| Compound | Space group | Case | lab value | Functional | Energy of formation [eV/atom] |
|---|---|---|---|---|---|
| MgO | Fm-3m | - | formation enthalpy = -601.6 kJ/mol | r2SCAN+U | -3.05 |
| Hf5TaC6 | C2/m, no. 12 | - | - | DFT-r2SCAN | -1.05 |
| Sr3(AsO4)2 | R-3m, no. 166 | - | formation enthalpy = -3317.1 kJ/mol, or -2.6446 eV/atom (298 K) | DFT-r2SCAN | -2.52 |
| Th2C2Bi | C2/c, no. 15 | - | - | DFT-r2SCAN | -0.61 |
| CdSbP | I2_12_12_1, no. 24 | - | - | DFT-r2SCAN | -0.08 |
| Hf2NiAl3 | R-3m, no. 166 | - | - | DFT-r2SCAN | -0.59 |
| Ti3GeC2 MAX phase | - | treated as non-magnetic | - | DFT-r2SCAN | -0.95 |
| ZrSnO4 | Cmmm, no. 65 | - | - | DFT-r2SCAN | -2.77 |
| CuZn2AlS4 | I-4, no. 82 | - | - | DFT-r2SCAN | -0.97 |
| Rb2CdGeTe4 | I-42m, no. 121 | - | - | r2SCAN+rVV10 | -0.73 |
| TiNi2 | I4/mmm | - | - | DFT-r2SCAN | -0.38 |
| double perovskite Ca2ScNbO6 | - | - | - | DFT-r2SCAN | -3.43 |
| SnPO3F | P2_1/c, no. 14 | - | - | HSE06+D3 | -2.17 |
| K2Na4Be2O5 | P4_2/mnm, no. 136 | - | - | DFT-r2SCAN | -1.93 |
| V6GeSi | Pm-3 | - | - | DFT-r2SCAN | -0.45 |
| NiCrTiS4 | Imma, no. 74 | - | - | r2SCANh | -1.19 |
| perovskite YGaO3 | - | treated as non-magnetic | - | r2SCAN+U | -3.09 |
| Sr3(SeO3)2Cl2 | C2, no. 5 | - | - | DFT-r2SCAN | -2.26 |
| perovskite LaScO3 | - | - | - | DFT-r2SCAN | -3.83 |
| Ti9O2N4 | P-3c1 | - | - | DFT-r2SCAN | -1.85 |
| Ba2HgS3 | Pnma, no. 62 | - | - | DFT-r2SCAN | -1.73 |
| Sc4V2O9 | P-3c1, no. 165 | - | - | DFT-HSE06 | -3.37 |
| weberite-type Gd3NbO7 | Cmcm, no. 63 | - | - | DFT-r2SCAN | -3.54 |
| Rh2FeGe | I4/mmm, no. 139 | - | - | DFT-r2SCAN | -0.40 |